{"compound": "amorphous SiO2 with 4.1 OH per nm²", "system": "reaction (O)2Al(OiPr)* + H2O → (O)2Al(OH)* + iPrOH (co-reactant's ligand exchange; following O-H* + AlMe2(OiPr) → O-AlMe(OiPr)* + CH4 and then O-H* + O-AlMe(OiPr)* → (O)2Al(OiPr)* + CH4; the grafted Al is bonded to two O, one OH and one Si of the surface), 1.45 nm² cell", "method": "HSE06-D3(BJ)//r2SCAN+rVV10 with a ωB97M-V cluster correction", "remark": "not checked against measurements; one patch of a glass that a learned potential made", "ΔE_rxn (separated reactants → separated products) [eV]": 0.30, "energy of the adsorbed products relative to the separated reactants, prior to desorption [eV]": -1.55, "energy change on desorption of the product molecule (adsorbed → gas) [eV]": 1.85}
{"compound": "monoclinic hafnium oxide", "space_group": "P21/c, no. 14", "system": "scandium-on-hafnium substitution, charge +1, spin 1, about C1 symmetry, nucleus: O with 3 Hf at 2.04 to 2.21 Å, 2.64 Å from the atom with the most spin", "method": "r2SCAN on HSE06 geometries", "remark": "a lower, rearranged state exists; in a test radical the isotropic part was over 25% off the all-electron value", "Fermi contact hyperfine coupling a_iso of ¹⁷O [MHz]": -9.91, "A_dip(¹⁷O) (A∥ = A_iso + 2A_dip) [MHz]": -7.57}